DFT results

1. Sc2YN3 (Immm): LDA enthalpy of formation -2.4 eV per atom